First-principles data

| Formula | Symmetry | System | Method | Remark | Result |
|---|---|---|---|---|---|
| W at the Σ11 (113)[1-10] symmetric tilt grain boundary in fcc Ir | - | taking the place of iridium atoms, 1.17 solute atoms per square nanometre | r2SCAN + Landauer transport | this method missed its lab check on pure metals' clean boundaries; may not be converged | added area-specific resistance vs. the undoped boundary 0.066 fΩ m²; RA 0.351 fΩ m²; average reflection probability R 41.7 %; Landauer conductance per unit cross-sectional area 1.188 ×10¹⁵ S/m² |
| an O vacancy with added 2 H near the interface of amorphous HfO2 on amorphous InGa3Zn2O8 | - | 2.5 Å into the amorphous InGa3Zn2O8 from interface 1 | HISS | one site in one model; not checked against measurements | E_bind(2 H) referenced to free atoms, positive for binding, q = +1 for both initial and final states 4.95 eV; E_bind(2 H) referenced to free atoms, positive for binding, q = 0 for both initial and final states 4.27 eV |
| gaseous SiH(OMe) | - | name: hydrido(methoxo)silicon | CCSD(T)//ωB97X-D3(BJ) | not checked against measurements | ionization energy without geometry relaxation 9.02 eV; adiabatic IE 8.47 eV; vertical EA 0.16 eV; adiabatic electron affinity (EA_a) 0.36 eV; VDE of the anion 0.50 eV |
| pristine Cu(111) | - | HfCl4 adsorbed on a full inhibitor layer of hexanethiol (bound by HexSH → C6H13S* + ½ H2; 6.1 per nm²), less one molecule per cell,, in-plane cell area 1.48 nm², pressure of the gas 10 Pa | transition-state theory on r2SCAN+rVV10 | not checked against measurements; with estimated vibrations | base-10 logarithm of the equilibrium fractional coverage of the intact adsorbate at 250 °C, without reactions -8.8 |
| pristine W(110) | - | inhibitor layer of butylphosphonic acid (bound by BuPO3H2 → PC4H10O3* + ½ H2), 1.48 nm² of surface per supercell | RPBE//r2SCAN+rVV10 | r2SCAN+rVV10 missed its lab check on layers' densities and losses | stepwise reaction energy per added molecule for a coverage increase from 4 to 4.7 molecules/nm² -0.22 eV |
| an isolated pair of neutral P and Cr atoms | - | lowest electronic state found, head-on collision, by centre-of-mass energy | scalar-relativistic ωB97M-V | not checked against measurements | distance of closest approach r0 at E = 1000 eV 0.4538 Å; distance of closest approach r0 at E = 3000 eV 0.2985 Å |
| 3C-SiC | F-43m | B_Si, energetically preferred configuration in each charge state | DFT-r2SCAN | not checked against measurements | relaxation volume ΔV_rel of the -1 charge state, Fermi energy at the valence band edge -6.1 Å^3; relaxation volume of the defect with charge -1, electron chemical potential at the CBM -5.7 Å^3; ∂E^f/∂ε_biax, (001) plane, tensile ε > 0, q = -1, EF = VBM 118 meV/%; strain derivative of the defect formation energy under uniaxial tension along [110], charge state -1, Fermi level at the VBM 62 meV/% |
| BaSb3 | C2/m | r2SCAN structure, axes c < b < a | r2SCAN + Boltzmann transport with a constant mean free path | this method missed its lab check; without dispersion, so weakly bound layers or chains may lie too far apart; the mean Hall coefficient's sign depends on the scattering that is assumed; the bands' parts of the mean Hall coefficient nearly cancel, so unequal scattering could change even its sign; so anisotropic that a polycrystal's value can lie far from the mean | direction-averaged ordinary low-field Hall coefficient RH at 295 K (negative for electrons) -23.4 ×10⁻¹⁰ m³/C |
| pair of neutral Cl and Hg atoms in vacuum | - | collision: head-on, energy: CM frame, electronic state: lowest found | scalar-relativistic CCSD(T) | not checked against measurements | distance of closest approach r0 at E = 1000 eV 0.615 Å |
| transformation of H2O plus Ge(SiH3)3(SiH2OH) into SiH2(OH)2 plus GeH(SiH3)3 under aqueous conditions | - | in pure water, 1 M undissociated molecules, continuum solvation only | ωB97M-V/SMD//B3LYP-D4 | checked against only a few measurements | free-energy change ΔG from reactants to products at 25 °C -89.8 kJ/mol; reaction energy (electronic, no ZPE or thermal corrections) -69.9 kJ/mol |
| gaseous HfS | - | name: hafnium monosulfide | ωB97X-D3(BJ) | - | Hirshfeld charge q(Hf) 0.39 e; Hirshfeld charge q(S) -0.39 e |
| HCl adsorbed on amorphous Si3N4 with 4.3 NH2 and 4.3 NH per nm² | - | coverage 0.86 per nm², reacted: split into Cl (unbound) and H (on N), 1 Cl-H bond opened | ωB97M-V//r2SCAN+rVV10 | not checked against measurements; one small patch, and a learned potential made the glass; the surface is metastable, as it has a lower form; other products may be lower | E_ads for reactive adsorption from the gas phase (negative if exothermic) -1.34 eV |
| otherwise clean Si(001)-2×1, with its top layer of Ge | - | reaction SnH2* → Sn* + H2(g) (elimination from an adsorbed fragment; the group's H leaves with one of its own H atoms) bridging neighbouring atoms of two dimers in one row (Ge and Ge), 2.36 nm² cell | HSE06-D3(BJ)//r2SCAN+rVV10 | not checked against measurements; the initial surface has a lower form; the surface rearranged as it relaxed | reaction energy with products at infinite separation -0.23 eV; pre-desorption reaction energy (to adsorbed products) -0.35 eV |
| amorphous indium-zinc oxide (1:1 In:Zn) | - | O atom (bonded to 3 In and 1 Zn; 3.43 Å from the defect) at interstitial H (charge +1; as a hydroxyl; nearest metals Zn at 2.5 Å, Zn at 2.6 Å, Zn at 2.6 Å, Zn at 2.7 Å and Zn at 2.7 Å) | HSE06 on r2SCAN geometries | such values missed their lab check; a learned potential made the glass; the structure isn't a minimum in HSE06; includes a lasting rearrangement of the glass | ¹⁷O quadrupole coupling constant (C_Q) -2.08 MHz |
| amorphous InGaZnO4 of low density (5.53 g/cm³) | - | O atom (neighbours Ga at 1.80 Å (which has 3 O), Ga at 1.96 Å (4 O), Zn at 2.13 Å (5 O); 2.98 Å from the defect) at an O vacancy holding one H (charge -1; as H on metal; the missing O was bonded to 2 In, 1 Ga and 1 Zn; nearest metals Zn at 1.9 Å, Ga at 2.0 Å, In at 2.6 Å, In at 2.8 Å and Ga at 3.2 Å) | DFT-r2SCAN | such values missed their lab check; a learned potential made the glass; metals trap two of the electrons, and in HSE06 such forms are almost never as stable as charge +1 | ¹⁷O quadrupole coupling constant (C_Q) 4.68 MHz; electric field gradient asymmetry parameter 0.76 |
| gaseous Ru(CO)3(tBu-dad) | - | name: tricarbonyl(1,4-di-tert-butyl-1,4-diazabutadiene)ruthenium | binary-encounter-Bethe (BEB) theory on Hartree-Fock orbitals with an ωB97M-V threshold | not checked against measurements; Hartree-Fock's electronic state may differ from DFT's | electron-impact TICS at 8 eV 0.327 Å²; electron-impact TICS at 10 eV 0.915 Å²; electron-impact TICS at 12 eV 1.78 Å²; electron-impact TICS at 15 eV 4.41 Å²; electron-impact TICS at 20 eV 11.9 Å²; electron-impact TICS at 30 eV 24.9 Å² |